Calculations on the reaction Ir(MeCp)(chd)* → Ir(MeCp)* + chd* on Ir(111) precovered with 5.6 CO per nm² (1.61 nm² cell, chd: 1,3-cyclohexadiene) with rev-vdW-DF2 (remark: DFT didn't follow the whole path) yield a Ir-C distance in the transition state (breaking bond) of 2.14 Å, a magnitude of the transition state's imaginary frequency (rigid slab) of 154 cm-1, a net Bader charge on the adsorbate in the transition state of 0.88 e and a zero-point correction to the forward barrier of -0.03 eV.